* [Sb(HO₂)₂(OH)₄]⁻ anion in water, octahedral, singlet, ligand bound by 2 O, protonated at O ×2; ligand, in any protonation state: peroxide: B3LYP-D4/C-PCM with no outer waters shortest Sb–O_lig distance 2.086 angstrom, longest bond length from Sb to the ligand's O 2.093 Å, d_min(Sb–OH) 1.998 angstrom, maximum Sb–OH bond distance 2.013 angstrom